DFT results

Within RPBE, an As dangling bond (backed by one Al, one Ga and one In) near the interface of Al2O3 on As-terminated In0.5Ga0.5As(001) (1.0 Å into the In0.5Ga0.5As from interface 2, the lower As-terminated (001) face of In0.5Ga0.5As against Al2O3, total charge 0, reaction: As• + H2O → As-OH + H) (remark: one path at one site in one model; a route with other bond changes is lower; the released atom ends up bonded, not free; an end point may not be fully relaxed; the climb out of an intermediate well exceeds this barrier; more than one step, with one saddle converged; HSE06 and r2SCAN have different tops; not checked against measurements) is found to have a reverse barrier of 0.69 eV.
Within r²SCAN, a Zn atom (bonded to 4 O; 3.69 Å from the defect) at an O vacancy holding one H (charge +1; as H on metal; the missing O was bonded to 1 In, 1 Ga and 1 Zn; nearest metals Zn at 2.0 Å, Ga at 2.0 Å, In at 2.9 Å, Ga at 3.1 Å and Ga at 3.2 Å) in amorphous In-Ga-Zn oxide (In:Ga:Zn = 1:2:1) (remark: such values missed their lab check; a learned potential made the glass) is found to have a ⁶⁷Zn quadrupole coupling constant (C_Q) of 45.1 MHz and an EFG tensor asymmetry of 0.50.
The reaction O-GeF3* + H2O → O-GeF2(OH)* + HF (co-reactant's ligand exchange; following O-H* + GeF4 → O-GeF3* + HF; the grafted Ge is bonded to one O of the surface) on α-cristobalite SiO2(101) with 4.9 single silanols per nm² (1.63 nm² cell) was studied in r2SCAN+rVV10 (remark: this method missed its lab check on barriers; a higher saddle may lie on the way), where its activation energy from the adsorbed state equals 0.41 eV, its transition-state energy relative to the separated reactants equals -0.46 eV, its ΔE‡_rev (adsorbed products → TS) equals 0.30 eV and its overall barrier E_b (biggest climb from any state to a downstream state, up to and including desorption) equals 0.84 eV.
Within r²SCAN, H_N at an a-type edge threading dislocation in GaN (P6₃mc) (Burgers vector 1/3⟨11-20⟩, line along [0001], glide plane (1-100), core structure: 8 ring, one defect per 10.4 Å of line) (remark: this method missed its lab check in Si; the clean core has a lower form, which was corrected for; the core shifts or is rebuilt, so it depends on the defects' spacing) is found to have a binding energy to the dislocation (positive = attractive) at a Fermi level 0.5 eV above the VBM of 2.78 eV and a binding energy to the dislocation (positive = attractive) at a Fermi level 2.03 eV above the VBM of 4.65 eV.
Within HSE, the oxygen vacancy near the interface between a HfO₂/SiO₂ stack and Si₀.₇₅Ge₀.₂₅(001) strained to the silicon lattice (2.6 Å into the amorphous SiO2 from interface 1, the upper (001) face of Si0.75Ge0.25 against SiO2, total charge 0, reaction: among the atoms of Si-Si + HF, a step that breaks F-H and forms Hf-O, O-Hf, Si-H and Si-F) (remark: one path at one site in one model; the reactants have a lower arrangement; not checked against measurements) is found to have an initial-state energy, E_IS, with the lone neutral site and HF in the gas phase as the energy zero of 0.48 eV.
Within RPBE on r2SCAN geometries, Cd diffusion via vacancies in NbN (P-6m2) (substitutional on the N site, paired with V_N) (remark: not checked against measurements; an upper bound; a structure wasn't relaxed in its final electronic state; activation energies built on it missed their lab check) is found to have an in-plane migration barrier, (001) plane of 2.69 eV, an upper bound on the barrier to 3D long-range migration, E_m of 3.78 eV and a highest saddle-point energy for solute jumps, relative to the most stable solute–vacancy pair of 1.17 eV.
A Cl atom (in Cl3Si; bonded to Si; Cl-Si 2.03 Å; one of 4 alike) of the adsorbed product of the step Si2Cl6 → SiCl3* + SiCl3* (SiCl3 = trichlorosilyl) on bare InP(110) (coverage 0.68 per nm²) was studied in HSE06 ΔSCF on r2SCAN+rVV10 geometries (remark: its lab check passed, but had no case like this; the product may have lower forms), where its Cl 2p3/2 BE (vs. E_vac of the adsorbate-free surface, one-point calibration to experiment) equals 205.06 eV.
Within r2SCAN+rVV10, the reaction Ti(NMe2)4 → Ti(NMe2)3* + NMe2* (dissociative adsorption) on bare Pt(111) facet (slab model with a 1.07 nm² lateral cell) (remark: not checked against measurements; its electronic state is in doubt; other bonds change too) is found to have a ΔE_rxn from the separated reactants to the product of -3.04 eV.
the product complex of the gas-phase silylation Sc(Me-amd)Cp2 + SiH4 → Sc(Me-amd)(SiH3)Cp + CpH (singlet; Me-amd: N,N'-dimethylacetamidinate) was studied in r2SCAN-D4//ωB97X-D3(BJ) (remark: not checked against measurements), where its ΔH_298 with respect to the isolated reactants equals 148.8 kJ/mol.
Within RPBE//r2SCAN+rVV10, the reaction La* + 3 HCl(g) + PMe3(g) → La vacancy holding 3 H + LaCl3(PMe3)(g) at a top La atom (originally bonded to 6 O) on adsorbate-free hexagonal La₂O₃(0001) surface (periodic surface cell, 1.20 nm² in area) (remark: not checked against measurements) is found to have an overall reaction energy per atom removed of -2.53 eV.
The etch step (*Ge)GeBr3 + HBr(g) → *GeH + GeBr4(g) (HBr breaking the last Ge-Ge back bond; once the site has reacted with 2 HBr) on Ge(100)-(2×1), with one Br on each dimer atom (1.28 nm² cell) was studied in HSE06-D3(BJ)//r2SCAN+rVV10 with a ωB97M-V cluster correction (remark: not checked against measurements; includes the strain of a crowded layer; may include the relief of strain in an etched pit), where its E_rxn (non-interacting products minus non-interacting reactants) equals -0.73 eV, its reaction energy before product desorption (relative to isolated reactants) equals -1.31 eV and its E_des of the gaseous product equals 0.58 eV.
intermediate, Ti-N cleavage in Ti(OH)₃-NH₂ by HCl (aq), oxidized Ti-nitride surface cluster model (3 further explicit waters, etchant at 1 mol/L, its parts already together, a path on which the metal first binds the new group; at this point: with the bond whole and a new group other than water on the metal) was studied in B3LYP-D4/C-PCM, where its Ti–N_LG distance (LG: leaving group) equals 2.185 Å, its length of the new Ti-Cl bond equals 2.456 Å and its angle of the new bond relative to the bond to the leaving group equals 86 deg.
Ga on W's site in WSi2 (I4/mmm) was studied in r²SCAN, where its q_Bader(Ga) equals 0.43 e, its Ga magnetic moment equals 0 μ_B, its relaxation volume equals 4.7 Å^3, its shortest Ga-Si interatomic distance equals 2.65 Å and its shortest Ga-W interatomic distance equals 3.18 Å.
A missing Si atom in MoSi₂ (I4/mmm) was studied in GGA-PBEsol (remark: the same calculation in r2SCAN missed its lab check on diffusion in compounds; may not be converged with the cell's size), where its E_a for diffusion in the a–b plane, formation energy included, stoichiometric material at 300 °C equals 2.95 eV and its activation energy for diffusion along c (formation + migration), stoichiometric crystal at 300 °C equals 3.54 eV.
Within HSE06 on r2SCAN+rVV10 geometries, orthorhombic antipolar HfO₂ (space group No. 61, Pbca) containing magnesium on 3.12% and niobium on 6.25% of its cation sites (fully relaxed, single Hf₂₉Nb₂MgO₆₄ SQS) (remark: not checked against measurements) is found to have a ΔE relative to the polar Pca2_1 phase of -11.9 meV per formula unit.
Within TASK, a V_O complex with 2 N replacing 2 neighboring O, near the a-HfO₂/a-In₂O₃ interface (0.0 Å deep in a-HfO₂, measured from interface 1) (remark: one site in one model; involves a charge at which two N have bonded as N2 or its anion; the defect moves or rebonds away from this site; includes a wider rearrangement of the stack; an unsure charge correction; its depth differs with its charge; the same calculation in HSE06 missed its lab check) is found to have a +6/+5 CTL referenced to the VBM of amorphous In₂O₃ of 1.03 eV and a +5/+3 CTL referenced to the VBM of amorphous In₂O₃ of 1.25 eV.
tetragonal (P42/nmc) HfO2 with Ca on 3.12% of the cation sites, compensating vacancies on 1.56% of the O sites and uncompensated vacancies on 3.12% of the O sites (stress-free, one quasi-random Hf31CaO61 cell) was studied in HSE06 on r2SCAN+rVV10 geometries (remark: not checked against measurements; the tetragonal cell is distorted, and is tetragonal only on average), where its offset of the highest occupied level from that of the polar Pca2_1 phase, aligned at the anions equals 0.70 eV and its conduction-band-minimum shift from the polar Pca21 phase's value, anion-aligned equals 0.21 eV.
gaseous Zr(OMe)4(NCMe) (name: (acetonitrile)tetramethoxozirconium) was studied in B2GP-PLYP-D3(BJ)//ωB97X-D3(BJ) (remark: not checked against measurements), where its ionization energy without geometry relaxation equals 8.97 eV, its adiabatic IP equals 7.86 eV and its vertical detachment energy (VDE) of the structurally rearranged anion equals 2.39 eV.
cubic BN (F-43m) containing 2.7×10²¹ cm⁻³ substitutional S on N sites (3.12% site fraction) (neutral dopants arranged periodically, fixed undoped r2SCAN cell, without spin-orbit interaction) was studied in r²SCAN (remark: the same calculation in HSE06 missed its lab check), where its Drude effective mass of the dopant-free host with as many conduction electrons, modelled with rigid bands equals 0.442 mₑ and its unscreened intraband plasma energy ħω_p of the dopant-free host with the Fermi level rigidly shifted to the same electron density equals 2.88 eV.
Within r2SCAN+rVV10//rev-vdW-DF2, the reaction Ru(C6H6)(tmm)* → Ru(CH2C(CH)CH2)(C6H6)* + H* on Ru(0001) precovered with 7.5 NH per nm² (1.59 nm² cell, tmm: trimethylenemethane) (remark: the same calculation in rev-vdW-DF2 missed its lab check on clean surfaces' barriers; the layer has a lower arrangement that the search missed) is found to have an activation energy from the adsorbed reactant of 0.82 eV and a transition-state destabilisation relative to the clean surface, both energies referenced to the gas (positive = less stable) of 0.94 eV.
An N atom (bonded to 2 C and Zr, and to Ta of the surface; N-C 1.47 Å, N-Zr 2.19 Å, N-surface Ta 2.31 Å) of intact adsorbed ZrCp(NMe2)3 on bare cubic TaN(100), distorted (coverage 0.65 per nm²) was studied in RPBE ΔSCF on r2SCAN+rVV10 geometries (remark: not checked against measurements; the thin slab distorts; the surface is metastable, as it has a lower form; the slab is probably too thin, so it may be 0.4 eV off), where its core-level N 1s binding-energy shift (relative to N bonded to 2 C and Zr in gaseous ZrCp(NMe2)3, a mean over 3 such atoms, after adding the adsorbate-free surface's work function) equals 0.03 eV.
Within r2SCAN+rVV10, wurtzite ZnO with 25% Ca on the cation sublattice ((0001) film, -3% biaxial strain, Zn₃₆Ca₁₂O₄₈ SQS cell, homogeneous polarization switching via the h-BN-like structure) (remark: this method missed its lab check; real films switch at far lower fields) is found to have a theoretical intrinsic coercivity from the steepest slope of the polarization-reversal path, forward of 32.4 MV/cm and an E_c,int from the path's maximum slope, backward direction of 33.5 MV/cm.
CF adsorbed on Si(100)-(2×1), with one OH and one H on each dimer, and every OH on the same side of the row (coverage 0.85 per nm², intact) was studied in r2SCAN+rVV10 (remark: not checked against measurements; the surface is metastable, as it has a lower form; at best metastable, as a reacted form is lower in r2SCAN+rVV10), where its adsorption energy (negative if bound) equals -1.12 eV.
The reaction Ga* + 3 F* + 2 H(Me2amd)(g) → Ga vacancy + GaF(Me2amd)2(g) + 2 HF(g) (Me2amd = N,N'-dimethylacetamidinate) at a top Ga atom (originally bonded to 5 F) on amorphous GaF3 (1.39 nm² cell) was studied in RPBE//r2SCAN+rVV10 (remark: r2SCAN+rVV10 missed its lab check on which materials etch; one site of one small amorphous model), where its overall reaction energy per atom removed equals 1.66 eV.
C₆H₆* + O* → cyclo[CCHCHCHCHCH]* + OH* on the Ir(100) surface was studied in optB88-vdW//rev-vdW-DF2 (remark: not checked against measurements), where its reaction energy relative to isolated adsorbed species, without coadsorbate interactions equals 0.68 eV.
Within GGA-PBEsol, the band of the C-F stretch of CF bonded to C and two F (one mode per cell) at the reacting site after the step OH* + CF3COOH → O2CCF3* + H2O on hydroxylated monoclinic HfO2(-111), with 2.3 terminal OH and 2.3 bridging OH per nm² (1.3 nm² cell) (remark: such values missed their lab check in r2SCAN+rVV10; the product may have lower forms) is found to have a ν̃_harm of 1174 cm-1.
Within rev-vdW-DF2, the reaction AlH(iPr-amd)* → AlH* + iPr-amd* on Co(0001) (iPr-amd: N,N'-diisopropylacetamidinate) (remark: this method puts whole depositions too far uphill) is found to have a reaction energy relative to isolated adsorbed species, without coadsorbate interactions of 0.00 eV.
C on O's site next to Ge on Zr's site in monoclinic ZrO2 (P21/c) (charge +2, at a 3-fold site of O, C1 symmetry, atom: the defect's C, with 2 O and 1 Ge as neighbours) was studied in r²SCAN, where its ω_E (stiffest axis, all other atoms clamped) equals 1201 cm-1, its ν̃_E (intermediate-stiffness axis, all other atoms fixed) equals 1128 cm-1 and its lowest principal Einstein frequency of the atom with the rest of the lattice held fixed equals 519 cm-1.
A Se-for-O substitution in bixbyite In₂O₃ (spin-polarized, total moment 0 μB at charge state +6 and 1 μB at charge state +5) was studied in DD-r2SCAN (remark: it has rearranged away from the named sites; one charge is never the lowest (negative U); an unsure charge correction), where its configuration-coordinate difference ΔQ between the q = +6 and q = +5 equilibrium geometries equals 7.65 amu^½ Å and its largest atomic displacement between the +6 and +5 charge states equals 1.31 Å.
Within r2SCAN+rVV10 on rev-vdW-DF2 geometries, an ordered monolayer of the thiol C10H5F17S (R-SH → RS* + ½ H2, R = 1H,1H,2H,2H-perfluorodecyl) on bare (110)-oriented niobium surface (Γ = 2.61 molecules nm⁻², 1/cell) (remark: this kind of calculation missed its lab check; such changes were mostly too negative) is found to have a work function change upon coating of -1.07 eV.
Within HSE06 on r2SCAN geometries, an H atom (neighbours In at 1.74 Å (which has 4 O); nearest O at 2.46 and 2.78 Å; H at 2.26 Å) at an O vacancy holding two H (charge 0; as two H on metals; the missing O was bonded to 1 In and 2 Ga; nearest metals Ga at 2.0 Å, Ga at 2.2 Å, In at 2.7 Å, In at 3.4 Å and In at 3.6 Å) in amorphous In-Ga-Zn-O (In:Ga:Zn = 3:1:1) (remark: such values missed their lab check, which had only other elements; a learned potential made the glass) is found to have a ²H quadrupole coupling constant C_Q of 0.057 MHz and an EFG tensor asymmetry of 0.13.
Within r2SCAN with half a core hole, an O atom (neighbours Zn at 2.00 Å (which has 4 O), In at 2.19 Å (6 O), In at 2.27 Å (6 O), In at 2.28 Å (6 O)) in amorphous ternary oxide containing indium and zinc in a mole ratio of 2 to 1 (pristine, quenched model 6, 1 eV broadening, energies calibrated against the measured ZnO peak) (remark: not checked against measurements; a learned potential made the glass) is found to have a cross section at the 1st of 3 maxima in the O K-edge NEXAFS spectrum of 1.20 Mb, a cross section at the 2nd of 3 maxima in the O K-edge NEXAFS of 1.14 Mb and an O K-edge NEXAFS cross section at the 3rd of 3 maxima of 0.41 Mb.